We ran PBE on Zn4CdMgO6 (Cm) and found that its orientationally averaged effective hole mass (harmonic average) is 0.505 mₑ and its energy of mixing ΔE_mix (reference states: MgZn2O3 and CdZn2O3, both in space group Cmc21) is 9.606 meV per atom. When the (10-10) facet of MoTiN2 (P-3m1) (film thickness 4.9 Å) is calculated with PBE, the WF is 4.3 eV. When the (11-20) facet of hexagonal La2O3 (P-3m1) (film thickness 5.9 Å) is calculated with r2SCAN, the surface energy γ is 1.2 J/m^2. When HgCdTe2 (P-4m2) is calculated with LDA (remark: doubtful: it includes the strain energy of another functional's geometry), the energy of mixing ΔE_mix (reference states: CdTe and HgTe, both in space group F-43m) is 4.594 meV per atom. We ran HSE06@PBE on the (11-20) facet of ZnMgSe2 (R3m) (film thickness 4.1 Å) and found that its E_vac − E_VBM is 6.8 eV. We ran SevenNet-l3i5+D3(BJ) (machine-learned potential) on InGe2NbO8 (I-4m2) and found that its modulus of rigidity (Hill average) is 68.97 GPa, its E_VRH is 184.7 GPa, its second-order elastic constant C11 is 319.3 GPa, its second-order elastic constant C12 is 81.49 GPa, its second-order elastic constant C13 is 136.3 GPa and its second-order elastic constant C33 is 402.1 GPa. When a neutral As_In center in InAs (in the indium-rich limit, using a cell of 32 atoms) is calculated with PET-OMat-S (machine-learned potential), the defect formation enthalpy ΔHf is 1.9 eV. When W9Ge6Si10Sb2 (Cm) (middle impurity pair) is calculated with r2SCAN, the D(E) averaged from about 0.4 eV below to about 0.4 eV above EF is 0.210 states/eV per atom and the pair interaction energy E_int (negative values indicate attraction) is -0.120 eV. We ran PBE on Si substituting for Ge in MgY2Ge2 (P4/mbm) (25% Si) and found that its D(E) averaged from about 0.4 eV below to about 0.4 eV above EF is 0.321 states/eV per atom. When Cd substituting for In in LiSrIn3P4 (P-43m) (16.7% Cd) is calculated with PBE0 (remark: doubtful: the k-mesh, or the interpolation on it, may be too coarse), the computed widest band gap in the vicinity of the Fermi level is 0.893 eV. When a F_O center in rutile-type ZrO2 (P42/mnm) (+1% equibiaxial strain parallel to (001), F doping level 6.25%) is calculated with PBEsol, the cell length a is 4.902 Å, the c-axis length is 3.235 Å, the average distance from the dopant site to its 3 nearest neighbors is 2.270 Å and the relative variation of the volume per atom is 0.373 %. We ran optB88-vdW on the (11-20) facet of AgBaAs (P63/mmc) (film thickness 9.0 Å) (remark: doubtful: it includes the strain energy of another functional's geometry) and found that its surface energy γ is 0.9 J/m^2. We ran LDA on the (010) facet of CoFe3 (Cmmm) (film thickness 4.0 Å) and found that its net spin moment is 2.4 μB/atom. When the (001) facet of alpha-cristobalite SiO2 (P41212) (film thickness 7.0 Å) is calculated with HSE06, the computed energy band gap is 5.2 eV. As measured, bulk SiO2 (phase not stated) has a band gap of 9.0 eV (300 K). When GaMo2C MAX phase (+1.2% biaxial strain in the (0001) plane, indexed on the ordered cell) is calculated with LDA (VWN), the D(E) averaged from about 0.4 eV below to about 0.4 eV above EF is 0.584 states/eV per atom. We ran PW91 on Rb2SnBr2Cl4 (I4/mmm) and found that its computed energy band gap is 1.8 eV.